DFT results

Compound, Case, Theory, Remark, Increase in infrared intensity per cell (equivalent single line of the same height) [km/mol]
(2×1) reconstruction of clean Si(001), "gain peak (mostly the Sn-H stretch of SnH3 bonded to Si) in the infrared difference spectrum (after less before, reacting groups only, field normal to the surface, 20 cm-1 line width) of the step SnH4(g) → SnH3* + H* (at the two atoms of one dimer (bare Si and bare Si)), 2.4 nm² cell", r²SCAN+rVV10, "not checked against measurements; this method's intensities are noisy on Si and Ge, and weak ones by twofold or more; the product may have lower forms", 62